## Q³ α-cristobalite SiO2(101) surface (4.9 SiOH nm⁻²), band of the antisymmetric Si-O stretch of O bonded to two Si and Y (one mode per cell) at the reacting site after the step Y-O-H* + HfCl4 → Y-O-HfCl3* + HCl (earlier: YCp3 binds at O-H and loses Cp as CpH, then H2O replaces the grafted group's Cp with OH, releasing CpH (twice)), cell area 1.6 nm²
r²SCAN+rVV10 results
remark: one OH had gained or lost an atom beforehand, which the equation doesn't show; the product may have lower forms
average length of the stretching bonds: 1.643 Å
k∥ (Cartesian, interatomic, along the bond): 21.6 eV/Å²
participation of the named motion in the band: 65 %